DFT results

an adatom of Pd on free-standing monolayer 1T-ZrS2 was studied in r²SCAN+rVV10 (remark: not checked against measurements), where its E_f(q = 0), μ_Pd = μ(fcc Pd) equals 0.47 eV.
CH on Se's site in free-standing monolayer 1T-ZrSe2 was studied in r²SCAN+rVV10 (remark: depends on the cell's size; a lower bound, as the guest's own compounds aren't counted; not checked against measurements), where its formation energy of the defect in its neutral state, Zr-rich, with C from graphite and H from H2 gas equals 0.79 eV and its formation energy of the defect in its neutral state, Se-rich, with C from graphite and H from H2 gas equals 3.04 eV.
Within HSE06, the adjacent Co_W–O_Se complex in free-standing monolayer 2H-WSe2 (remark: a hybrid suits the metal reservoir poorly; a lower bound, as the guest's own compounds aren't counted; not checked against measurements) is found to have a ΔE_f(D⁰) for W-rich growth, with hcp Co and O2 gas as the Co and O reservoirs of 0.70 eV and a ΔE_f(D⁰) for Se-rich growth, with hcp Co and O2 gas as the Co and O reservoirs of -0.27 eV.
Within HSE06, W_Hf paired with an adjacent V_S in unsupported monolayer 1T-HfS2 (remark: depends on the cell's size; not checked against measurements) is found to have a formation energy when neutral (from bcc W, hcp Hf and α-S) of 7.49 eV.
As_Se defect in a free-standing 1T-SnSe2 monolayer was studied in r²SCAN+rVV10 (remark: a lower bound, as the guest's own compounds aren't counted; not checked against measurements), where its neutral defect formation energy under Sn-rich conditions, with μ_As referenced to solid As equals 1.38 eV and its neutral defect formation energy under Se-rich conditions, with μ_As referenced to solid As equals 1.93 eV.
Mg on Mo's site in free-standing monolayer 2H-MoSe2 was studied in rev-vdW-DF2 (remark: not checked against measurements), where its E_form (neutral, hcp Mg and bcc Mo references) equals 2.95 eV.
Y_Mo with an adjacent Te vacancy in freestanding single-layer 2H-MoTe2 was studied in HSE06 (remark: a lower bound, as the guest's own compounds aren't counted; not checked against measurements), where its neutral defect formation energy under Mo-rich conditions, with μ_Y referenced to hcp Y equals 0.62 eV and its neutral defect formation energy under Te-rich conditions, with μ_Y referenced to hcp Y equals 0.12 eV.
Within rev-vdW-DF2, Re substitutional at the Sn site of freestanding single-layer 1T-SnS2 (remark: not checked against measurements) is found to have a neutral formation energy referenced to hcp Re and α-Sn of 0.75 eV.
Ga replacing one Sn atom in isolated 1L puckered SnSe was studied in r²SCAN+rVV10 (remark: not checked against measurements), where its neutral-defect formation energy with μ_Ga from solid Ga and μ_Sn from α-Sn equals 0.52 eV.
Cl on N's site beside Cl on N's site in free-standing monolayer h-BN was studied in rev-vdW-DF2 (remark: not checked against measurements), where its formation energy when neutral (from Cl2 gas and N2 gas) equals 7.46 eV.
single Pt adatom on a freestanding 1T-PtS2 monolayer was studied in HSE06 (remark: a hybrid suits the metal reservoir poorly; not checked against measurements), where its E_f(q = 0), μ_Pt = μ(fcc Pt) equals 2.27 eV, its formation energy at q = 0 under platinum-rich conditions equals 2.27 eV and its formation energy at q = 0 under sulfur-rich conditions equals 3.70 eV.
Within rev-vdW-DF2, Mo on W's site in free-standing monolayer WS2 (2H) under 2% biaxial compression (remark: a lower bound, as the guest's own compounds aren't counted; not checked against measurements) is found to have a formation energy of the neutral defect, W-rich, relative to body-centred cubic Mo of -0.21 eV and a formation energy of the neutral defect, S-rich, relative to body-centred cubic Mo of -2.66 eV.
Within r²SCAN+rVV10, Lu substitutional at the Mo site of freestanding single-layer 2H-MoS2 (remark: not checked against measurements) is found to have an E_form (neutral, hcp Lu and bcc Mo references) of 0.66 eV.